Simulation summary

PBE predicts that Al at the In position (Al<sub>In</sub>) (next to 8 In, 2 Sr and 2 Zr) in tetragonal SrZrIn<sub>6</sub> (space group P4/mmm, #123) (8.33% Al doping) has a density of states within about 0.4 eV of the Fermi energy of 0.509 states/eV per atom.
SevenNet-l3i5 (machine-learned potential) predicts that cubic V<sub>4</sub>Fe<sub>4</sub>BiAs<sub>3</sub> (space group P-43m, #215) has a compression modulus of 150 GPa.
PBE predicts that the monoclinic yttrium orthoniobate (001) surface (space group P2/c, #13) (8.0 Å thin film) has an average nearest-neighbor distance of 1.946 Å, a film thickness t from the outermost nuclear positions of 7.316 Å and a shortest interatomic distance d<sub>min</sub> of 1.839 Å.
rSCAN predicts that monoclinic ordered Ga<sub>0.4</sub>Al<sub>0.6</sub>As<sub>0.4</sub>Sb<sub>0.6</sub> (space group Cm, #8) (remark: doubtful: it includes the strain energy of another functional's geometry) has a ΔE<sub>f</sub> of -0.36 eV atom⁻¹.
PET-OMat-S (machine-learned potential) predicts that the (100) surface of Mn2AlB2 MAB phase (space group Cmmm) (7.2 Å film) has a γ<sub>surf</sub> of 3.01 J m-2.
MACE-MPA-0 (machine-learned potential) gives tetragonal TaAg<sub>3</sub> (space group I4/mmm, #139) a cell volume per atom of 17.6 Å^3/atom.
PBEsol gives monoclinic HfSnO<sub>4</sub> (space group P2<sub>1</sub>/c, #14) a mean separation ⟨d⟩ between tin and its 6 closest neighbors of 2.072 Å.
vdW-DF predicts that the (001) surface of HfGe2 (space group Cmcm) (3.8 Å film) (remark: doubtful: it includes the strain energy of another functional's geometry) has a γ<sub>surf</sub> of 1.00 J m-2.
r2SCAN predicts that Ge substituting for Al (next to 9 Al and 3 Mo) in MoAl5 (space group P-1) (1 in 30) has a lattice parameter along the a axis of 4.902 Å, a lattice constant b of 4.902 Å, a unit-cell parameter c of 9.190 Å, an average bond length at the dopant site (12 nearest neighbors) of 2.787 Å and a per-atom volume change ΔV/V<sub>0</sub> of 0.095 %.
PBEsol gives the (100) surface of GeSiO4 (space group P-421m) (4.3 Å film) an ionization potential of 8.69 eV.
PBEsol gives BeSiP2 (space group R3m) a cell volume per atom of 16.5 Å^3/atom.
PBE predicts that a (010)-oriented slab of PdAuSn<sub>8</sub> (film thickness ~12 Å, plane indexed on the ordered lattice) has a density of states within about 0.2 eV of the Fermi energy of 0.451 states/eV per atom.
PBE gives Zn at the Ni position (Zn<sub>Ni</sub>) in orthorhombic Fe<sub>3</sub>CoNi<sub>2</sub> (space group Pmmm, #47) (sublattice concentration 1/12) a lattice parameter along the a axis of 2.522 Å, a lattice constant b of 3.564 Å, a unit-cell parameter c of 7.606 Å, an average bond length at the dopant site (12 nearest neighbors) of 2.558 Å and a per-atom volume change ΔV/V<sub>0</sub> of 0.467 %.
PBE0@PBE gives the (11-20) surface of BaAg2S2 (space group P-3m1) (8.6 Å film) an ionization potential of 5.14 eV.
PBEsol gives Al at the Hg position (Al<sub>Hg</sub>) in tetragonal Zn<sub>2</sub>HgSeTe<sub>2</sub> (space group I-4m2, #119) (sublattice concentration 1/5) (remark: doubtful) a substitution energy E<sub>sub</sub> of 0.31 eV.
vdW-DF-cx predicts that the tetragonal Zr<sub>4</sub>CuHg (101) surface (space group P4/mmm, #123) (9.3 Å thin film) (remark: doubtful: it includes the strain energy of another functional's geometry) has a γ<sub>surf</sub> of 2.26 J m-2.